Y substituting for Sr in Sr2CuO3 (space group Immm) (25% Y) was studied in DFT-PBE (remark: doubtful), where its density of states within about 0.4 eV of the Fermi level equals 0.241 states/eV per atom.

Within DFT (r2SCAN), the (110) surface of PdNiGeSi (space group Pmm2) (9.3 Å film) is found to have a density of states within about 0.2 eV of the Fermi level of 0.261 states/eV per atom.